{"formula": "Sr4Zr2SnPbO12", "sg": "P4/m", "xc": "DFT (PBEsol)", "remark": "doubtful: it includes the strain energy of another functional's geometry", "enthalpy of mixing ΔH_mix from the P4/mbm end members Sr₂ZrSnO₆ and Sr₂ZrPbO₆ [meV atom⁻¹]": 1.928}